Calculated properties

We ran ωB97M-V/SMD//B3LYP-D4 with no outer waters on the aqueous [Sn(C$_{6}$H$_{4}$O$_{2}$)$_{2}$(H$_{2}$O)$_{2}$] complex (distorted octahedral, singlet, ligand bound by 4 phenolic O; ligand, in any protonation state: catecholate) and found that its lowest Wiberg bond order from Sn to the ligand's phenolic O is 0.53, its highest Wiberg bond order from Sn to the ligand's phenolic O is 0.56 and its tin–water Wiberg bond order (WBO) is 0.31.